Computed values

zinc-blende CdS, Ti_Cd center, on 1 of 16 sublattice sites by r2SCAN (remark: doubtful) → net spin moment of the cell 1.927 μB, largest spin moment on one atom 1.478 μB